Calculated properties

CH3O adsorbed on Ru(10-15) precovered with p-cymene at 0.6 molecules per nm², 1.69 nm² cell, cymene: p-cymene
functional: r2SCAN+rVV10//rev-vdW-DF2
remark: the same calculation in rev-vdW-DF2 missed its lab check on clean surfaces; the search may have missed a lower arrangement of the layer; the clean surface's cell may differ in width
weakening of adsorption relative to the clean surface (positive if weaker): -0.03 eV

conversion of surface-bound Al(CH3)2 and WBr5 into surface-bound Al(CH3)2Br and WBr4 on W(110)
functional: r2SCAN+rVV10//rev-vdW-DF2
remark: the same calculation in rev-vdW-DF2 missed its lab check; the saddle is mainly another motion than the bond's breaking; a reactant or product has no intact minimum; further bonds break past the saddle
ΔE‡ from the separately adsorbed reactants: 0.27 eV

amorphous In-Ga-Zn oxide (In:Ga:Zn = 2:1:3), Zn atom (bonded to 4 O at 1.91 to 1.97 Å), defect-free, quenched sample 4
functional: DFT (r2SCAN)
remark: such values missed their lab check; a learned potential made the glass
⁶⁷Zn quadrupolar coupling constant C_Q: -20.5 MHz
η (EFG): 0.60

HF* dissociation to F* + H* on F-precovered (8.9 nm⁻²) Si-terminated Mo3Si(110), slab cell with a surface area of 1.35 nm²
functional: harmonic transition-state theory on optB88-vdW//rev-vdW-DF2
remark: the same calculation in rev-vdW-DF2 missed its lab check on clean surfaces' barriers; the surface itself rearranges
log10(k_f/s⁻¹) at 200 °C: 4.5
log10(k_f/s⁻¹) at 300 °C: 6.0
log10(k_f/s⁻¹) at 400 °C: 7.1
log10 of the reverse rate coefficient in s⁻¹ per surface site at 300 °C, for unit coverages of the reacting species: 1.3

elementary step SiH3CH3* → SiH2CH3* + H* on the F-precovered (5.1 per nm²) Si-terminated IrSi(011) surface, axes b < a < c, slab cell with a surface area of 1.57 nm²
functional: harmonic transition-state theory on r2SCAN+rVV10//rev-vdW-DF2
remark: the same calculation in rev-vdW-DF2 missed its lab check on clean surfaces' barriers; any barrier to entering the layer is left out
common logarithm of the reaction probability per surface collision from the gas phase at 300 °C, layer blocking not included: 0.0

amorphous GeSe2 network, reaction Ge-Se + HF → Ge-F + H-Se of one molecule with one Ge-Se bond, single typical site: bond length 2.38 Å, Ge under attack with 4 Se neighbors, departing Se with 2 Ge neighbors and a bond angle of 80°
functional: PBE0-D3(BJ) on r2SCAN+rVV10 geometries
remark: a learned potential made the glass
computed zone-centre energy gap of the cell prior to the molecule's arrival: 2.39 eV
computed cell bandgap at the Γ point with the molecule adjacent, prior to reaction: 2.38 eV
computed HOMO–LUMO gap of the transition-state cell at Γ: 2.34 eV
computed E_g(Γ) of the product cell: 2.41 eV

first transition state in the aqueous cleavage of the B-O bond of B(OH)2-OSi(OH)3 (a cluster model of borosilicate glass) by F⁻, 2 further explicit waters, etchant at 1 mol/L, associative path; at this point: B-F forms
functional: B3LYP-D4/C-PCM
B–O distance to the leaving group: 1.398 Å
magnitude of the imaginary wavenumber: 225 cm^-1
length of the forming B–F bond: 2.039 Å
angle of the bond being formed to the leaving-group bond: 97 °

Pt (platinum) (Fm-3m, cubic), substitutional Ta on the Pt site at the 1/2⟨110⟩ 60° dislocation, b = 1/2⟨110⟩, line direction ⟨110⟩, slip plane (111), defect spacing of 8.3 Å along the line
functional: DFT (PBEsol)
d_NN(Ta) at the dislocation core: 2.67 Å
Löwdin atomic charge of Ta at the dislocation core: 0.24 e
distance of the lowest-energy site from the dislocation core centre: 4.8 Å
excess Voronoi volume of its most stable site in the clean dislocation core: 2.7 %

Ir (Fm-3m), randomly placed Sn atoms on Ir sites, 5.8 per 100 lattice sites
functional: LDA on PBEsol geometries
Fermi-level DOS per atom: 0.90 states/(eV atom)

θ-Al2O3 (C2/m), Hf on Al's site next to N on O's site, charge -1, spin 1/2, on the Al site with 6 O at a mean 1.93 Å and the O site with 4 Al at a mean 1.93 Å, about Cs symmetry, nucleus: O with 3 Al at 1.77 to 1.86 Å, 3.4 Å from the atom with the most spin
functional: r2SCAN on HSE06 geometries
¹⁷O quadrupole coupling constant: 2.87 MHz
spin density integrated over the atom's Voronoi cell: 0.049 electrons

BN, recoiling B atom, hexagonal BN structure, bonded to 3 N, 192-atom cell at 0 K, at r2SCAN+rVV10's lattice, kicked along [-1 0.31 0.69 0.57], 47° from pointing at a bonded neighbour, on a line that passes 0.8 Å from the N atom 4.0 Å ahead, one trajectory after a recoil of 42.8 eV
functional: r2SCAN molecular dynamics
recoil atom kinetic energy after 22.73 fs: 1.35 eV
recoil atom kinetic energy after 34.48 fs: 1.24 eV
recoil atom kinetic energy after 50.63 fs: 0.55 eV
recoil atom kinetic energy after 77.72 fs: 0.38 eV
recoil atom kinetic energy after 113.78 fs: 0.79 eV
recoil atom kinetic energy after 172.07 fs: 0.03 eV

Si-N bond-breaking reaction in wet etching of silicon nitride by aqueous F⁻ (cluster model Si(OH)3-NHSiH3), associative attack at 1 molar etchant, with 2 more water molecules included explicitly
functional: ωB97M-V/SMD//B3LYP-D4
remark: this method missed its lab check; ωB97M-V's Si-N barriers are far below those from measured etch rates
gas-phase electronic contribution to the activation free energy at 25 °C: 64.4 kJ mol⁻¹
ΔΔG‡_solv (continuum model, 25 °C): -10.1 kJ mol⁻¹
zero-point correction to the Gibbs free energy barrier at 25 °C: -7.5 kJ mol⁻¹
thermal enthalpy component of the free energy barrier at 25 °C: -2.8 kJ mol⁻¹
activation entropy term −TΔS‡ at 25 °C: 6.6 kJ mol⁻¹